Pd13Te2 (space group C2/m)
functional: r2SCAN
median-to-maximum ratio of the plasma frequencies along the three principal axes: 0.93
integrated solar absorptance A_sol of an optically flat surface: 32 %
light transmittance τv of a layer of thickness 10 nm under daylight illumination: 24 %
−ε′/ε″ (633 nm): 0.59
R(633 nm): 67 %
difference in reflectivity between polarization directions at a wavelength of 633 nm: 2 points

Sn3Te (space group #123)
functional: r2SCAN+rVV10
median-to-maximum ratio of the plasma frequencies along the three principal axes: 0.92
integrated solar absorptance A_sol of an optically flat surface: 24 %
light transmittance τv of a layer of thickness 10 nm under daylight illumination: 12 %
−ε′/ε″ (1064 nm): 0.24
R(1064 nm): 69 %
difference in reflectivity between polarization directions at a wavelength of 1064 nm: 2 points

Ir6Sr4O19 (space group #197)
functional: r2SCAN
remark: only rough, in a semimetal
median-to-maximum ratio of the plasma frequencies along the three principal axes: 1

ThCr2Si2-type Ni2PrAs2
functional: r2SCAN
median-to-maximum ratio of the plasma frequencies along the three principal axes: 0.84
integrated solar absorptance A_sol of an optically flat surface: 45 %
light transmittance τv of a layer of thickness 10 nm under daylight illumination: 36 %
−ε′/ε″ (633 nm): 0.19
R(633 nm): 56 %
difference in reflectivity between polarization directions at a wavelength of 633 nm: 20 points

Al3CuNb2 (space group #166)
functional: r2SCAN+rVV10
median-to-maximum ratio of the plasma frequencies along the three principal axes: 0.89
integrated solar absorptance A_sol of an optically flat surface: 44 %
light transmittance τv of a layer of thickness 10 nm under daylight illumination: 20 %
−ε′/ε″ (633 nm): 0.00
R(633 nm): 54 %
difference in reflectivity between polarization directions at a wavelength of 633 nm: 5 points

Ru7Pa3P4 (space group #12)
functional: r2SCAN
median-to-maximum ratio of the plasma frequencies along the three principal axes: 0.74
integrated solar absorptance A_sol of an optically flat surface: 44 %
light transmittance τv of a layer of thickness 200 nm under daylight illumination: 0.00 %
−ε′/ε″ (555 nm): 0.00
R(555 nm): 54 %
difference in reflectivity between polarization directions at a wavelength of 555 nm: 4 points

AlGaMn (space group #38)
functional: r2SCAN
median-to-maximum ratio of the plasma frequencies along the three principal axes: 0.87
integrated solar absorptance A_sol of an optically flat surface: 51 %
light transmittance τv of a layer of thickness 10 nm under daylight illumination: 32.7 %
−ε′/ε″ (555 nm): 0.00
R(555 nm): 42 %
difference in reflectivity between polarization directions at a wavelength of 555 nm: 4 points

Nb5Ba2O9 (space group #123)
functional: r2SCAN
median-to-maximum ratio of the plasma frequencies along the three principal axes: 1
integrated solar absorptance A_sol of an optically flat surface: 62 %
light transmittance τv of a layer of thickness 10 nm under daylight illumination: 51 %
−ε′/ε″ (633 nm): 0.00
R(633 nm): 34 %
difference in reflectivity between polarization directions at a wavelength of 633 nm: 12 points

Mo5SiB2 (space group #140)
functional: r2SCAN
median-to-maximum ratio of the plasma frequencies along the three principal axes: 0.90
integrated solar absorptance A_sol of an optically flat surface: 33 %
light transmittance τv of a layer of thickness 10 nm under daylight illumination: 28 %
−ε′/ε″ (350 nm): 0.00
R(350 nm): 49 %
difference in reflectivity between polarization directions at a wavelength of 350 nm: 2 points

Sn2CuY (space group #129)
functional: r2SCAN
median-to-maximum ratio of the plasma frequencies along the three principal axes: 1
integrated solar absorptance A_sol of an optically flat surface: 34 %
light transmittance τv of a layer of thickness 200 nm under daylight illumination: 0.00 %
−ε′/ε″ (555 nm): 0.17
R(555 nm): 46 %
difference in reflectivity between polarization directions at a wavelength of 555 nm: 5 points

FeTaP (space group #62)
functional: r2SCAN
median-to-maximum ratio of the plasma frequencies along the three principal axes: 0.87
integrated solar absorptance A_sol of an optically flat surface: 44 %
light transmittance τv of a layer of thickness 200 nm under daylight illumination: 0.00 %
−ε′/ε″ (555 nm): 0.00
R(555 nm): 54 %
difference in reflectivity between polarization directions at a wavelength of 555 nm: 5 points

Bi2CuZr6 (space group #189)
functional: r2SCAN
median-to-maximum ratio of the plasma frequencies along the three principal axes: 0.41
integrated solar absorptance A_sol of an optically flat surface: 47 %
light transmittance τv of a layer of thickness 200 nm under daylight illumination: 0.00 %
−ε′/ε″ (555 nm): 0.00
R(555 nm): 51 %
difference in reflectivity between polarization directions at a wavelength of 555 nm: 2 points